DFT-r2SCAN predicts that Mo2PdPt3 in Pmm2 (remark: metallic, and in good metals electrons carry most of the heat) has a Pugh's ratio B/G of 2.08, a longitudinal speed of sound of 5.33 km s⁻¹, a vt of 2.89 km s⁻¹, an average elastic wave velocity vm of 3.22 km s⁻¹, a Debye temperature of 388 K and a theoretical minimum κL of 1.0 W/m·K.
DFT-r2SCAN predicts that Y2RhIrGa2 in Pmc21 (remark: metallic, and in good metals electrons carry most of the heat) has a Pugh's ratio B/G of 3.00, a longitudinal speed of sound of 4.44 km s⁻¹, a vt of 2.13 km s⁻¹, an average elastic wave velocity vm of 2.40 km s⁻¹, a Debye temperature of 268 K and a theoretical minimum κL of 0.68 W/m·K.